Compound; Symmetry; Method; Remark; ΔH_mix relative to TaCu3Zn2 (P4/mmm) and VCu3Zn2 (P4/mmm) [meV/atom]
TaVCu6Zn4; I4/mmm; HSE06 hybrid DFT; doubtful; -9.120